First-principles data

Task: estimate the PET-OMat-S (machine-learned potential) result for Sc4FeCo (I422, #97).
Answer: V/N 18.7 Å³/atom

Q: What does rVV10 give for HfNbSe2Te2 (P3m1, #156)?
A: The elastic stiffness c33 is 47.09 GPa, the elastic stiffness c44 is 13.67 GPa, the maximum phonon frequency at Γ (simulation cell) is 248.7 cm⁻¹ and the νH is 0.237.

Task: estimate the PET-OMat-S (machine-learned potential) result for ZnCrN2 (P63mc).
Answer: VRH shear modulus G 127.8 GPa, Young's modulus (Voigt–Reuss–Hill average) 327.3 GPa, elastic stiffness c11 487.4 GPa, elastic stiffness c12 206.2 GPa, elastic stiffness c13 61.54 GPa and elastic stiffness c33 602.1 GPa

Task: estimate the PET-OMat-S (machine-learned potential) result for YScAu2Cd2 (P4mm, #99) (2 + 2 superlattice).
Answer: formation enthalpy -0.53 eV/atom